Ga on Al's site next to a vacancy of O in alpha-Al2O3 (R-3c) (net spin 1 μB at charge -1 and 0 μB at charge -2) was studied in DFT-r2SCAN (remark: a lower electronic state was found; such energies were too low in their lab check), where its Franck-Condon photoionization energy for electron release from charge -2 equals 2.04 eV and its vertical photoluminescence energy for hole capture at charge -2 equals 5.11 eV.